Simulation summary

Task: estimate the HISS result for an N dangling bond bonded to two Si, close to the interface of Si3N4 on (001) Si (1.6 Å into the amorphous Si3N4 from interface 1, total charge +1, reaction: N-H → bare N + H in a nearby bond) (remark: one path at one site in one model; the bonds that change differ from those named; the products have a lower arrangement; a carrier stays in the bands, so the reacting atoms have another charge; not checked against measurements).
Answer: reverse barrier 0.69 eV and reaction energy (final less initial state) 1.95 eV

Task: estimate the RPBE result for a Ge DB (Si3≡Ge•) near the relaxed-Si0.75Ge0.25(001)/SiO2 interface (0.5 Å into the Si0.75Ge0.25 from interface 2, total charge 0, reaction: Ge• + H2O → Ge-OH + H) (remark: one path at one site in one model; the released atom ends up bonded, not free; an end point may not be fully relaxed; the products have a lower arrangement; not checked against measurements).
Answer: reverse barrier 0.48 eV and reaction energy (final less initial state) 1.40 eV

Task: estimate the r²SCAN+rVV10 result for the etch step (*O)SiF3 + HF(g) + HF(g) → *OH + HF(g) + SiF4(g) (HF breaking the last Si-O back bond, with a second HF as the proton's relay; once the site has reacted with 2 HF) on α-SiO2 (quartz) (10-10) with 7.6 vicinal Si–OH per nm² (1.31 nm² cell) (remark: this method missed its lab check on barriers; a higher saddle may lie on the way; the saddle covers only a later part of the step; the saddle covers only part of the step).
Answer: reverse barrier (from the adsorbed products) 1.14 eV

Task: estimate the rev-vdW-DF2//r²SCAN+rVV10 result for the reaction OH* + EtSH → SEt* + H2O (surface group's replacement) on hydroxylated (0001) surface of wurtzite-type ZnO, bearing 5.6 bridging OH groups per square nanometre (1.08 nm² cell) (remark: not checked against measurements; a higher saddle may lie on the way; the polar slab has an unscreened field; the product isn't quite the equation's; the saddle covers only a later part of the step; the saddle covers only part of the step).
Answer: reverse barrier (from the adsorbed products) 0.01 eV

Q: What does ωB97M-V//r²SCAN+rVV10 give for the etch step (*N)3Si(NH2) + HCl(g) → (*N)2SiCl(NH2) + *NH (HCl breaking the Si-N back bond) on amorphous Si3N4 with 4.3 NH2 and 4.3 NH per nm² (at a site where one Si atom starts bonded to N at 1.73, N at 1.73, N at 1.79, N at 1.79 Å, 1.16 nm² cell) (remark: r2SCAN+rVV10 missed its lab check on barriers; a higher saddle may lie on the way; its edge-sharing tetrahedra may be unusually reactive; one patch of a glass that a learned potential made; one site of one small amorphous model; the saddle covers only a later part of the step; the saddle covers only part of the step; the surface is metastable, as it has a lower form)?
A: The reverse barrier is 0.10 eV.

Q: What does HSE06-D3(BJ)//r²SCAN+rVV10 give for the etch step PF3(g) → F (on 2 Ga) + PF2 (on 1 Ga and 1 O), with the surface's Ga-O parted (PF3 breaking its P-F bond) on bare β-Ga2O3(010) (1.37 nm² cell) (remark: not checked against measurements; the path starts from an adduct; the saddle covers only a later part of the step; the saddle covers only part of the step; the surface is metastable, as it has a lower form)?
A: The reverse barrier is 2.01 eV.

Task: estimate the r²SCAN+rVV10 result for an O vacancy near the interface of SiO2 on Si0.5Ge0.5(001) strained to Si (5.7 Å into the amorphous SiO2 from interface 1, total charge 0, reaction: Si-Si + H2 → Si-H + H-Si) (remark: one path at one site in one model; not checked against measurements).
Answer: reverse barrier 3.36 eV

Task: estimate the HSE06 result for a C DB with three Si nearest neighbours near the interface of SiO2/4H-SiC, polar faces (0.8 Å into the 4H-SiC from interface 2, the C face, (000-1), of 4H-SiC against SiO2, total charge +1, reaction: C-H → bare C + H in a nearby bond) (remark: one path at one site in one model; the products have a lower arrangement; this method missed its lab check).
Answer: reverse barrier 0.64 eV